Computed values

[PBE] ordered ZnS0.5Se0.5(0 1 0) (space group Pmc2_1), 13.7 Å thick: VBM depth below vacuum = 5.69 eV
[r2SCAN] PdTeSe (space group P3m1): mean density of states in a window of roughly ±0.4 eV centred on E_F = 0.398 states/eV per atom
[PBEsol] Al3In2As3Sb2 (space group Cm): length of lattice vector a = 14.12 angstrom, unit-cell parameter b = 4.264 angstrom, cell parameter along the c axis = 10.41 angstrom
[PBE+D3(BJ)] wurtzite MgTe (space group P63mc), (11-20) surface, 13.8 Å film: calculated E_g^dir = 2.655 eV [experiment: bulk MgTe (β, wurtzite, P63mc): band gap 3.49 eV (direct)]
[MACE-MPA-0 (machine-learned potential)] FeB-type zirconium monogermanide(1 0 0), 14.2 Å thick: surface energy per unit area = 1.87 J m-2
[RPBE] Re2Ta3Sc (space group Imm2) (remark: doubtful: it includes the strain energy of another functional's geometry): ΔH_f = -0.20 eV atom⁻¹
[HSE06@PBE] hafnium germanate (HfGeO4) (space group Cmmm), (0 1 0) face, 6.7 Å thick: calculated E_g^dir = 3.673 eV
[HSE06] ordered SnS1.5Se0.5 (space group P3m1), neutral Se vacancy defect, 24-atom supercell at +1% (0001) epitaxial strain: calculated maximum gap around the Fermi energy = 0.699 eV, calculated HOMO-LUMO energy gap ΔE_HL = 0.699 eV
[r2SCAN+D3(BJ)] ordered SnTe0.5Se1.5 (space group C2/m): mean density of states in a window of roughly ±0.4 eV centred on E_F = 0.184 states/eV per atom
[PBEsol] Hf2GaSb3 (space group P-4m2), neutral Sb vacancy (8-fold site), 24-atom cell: mean density of states in a window of roughly ±0.4 eV centred on E_F = 0.440 states/eV per atom
[HSE06] Si2CO2, atomically thin sheet: CBM depth below vacuum = 3.95 eV
[r2SCAN] tetragonal lanthanum carbide(0 0 1), 6.5 Å thick: ⟨d_NN⟩ = 1.693 angstrom, slab thickness d between the centres of the outermost atoms = 4.464 angstrom, min. internuclear distance = 1.290 angstrom
[PBE+D3(BJ)] HfSnS2Se2 (space group Pm), La substituting for Hf, 1 in 4: calculated HOMO-LUMO energy gap ΔE_HL = 0.000 eV
[PBE] ordered TaAs0.5P0.5 (space group Imm2), neutral As-on-Ta antisite defect (next to 2 As and 4 P), simulation box of 36 atoms: mean density of states in a window of roughly ±0.4 eV centred on E_F = 0.293 states/eV per atom
[PBE] MoTiC (space group P3m1): ΔH_f = -0.50 eV atom⁻¹
[PBEsol] Sr2CuO3 (space group Immm), Y substituting for Sr, 25% Y (remark: doubtful): mean density of states in a window of roughly ±0.4 eV centred on E_F = 0.241 states/eV per atom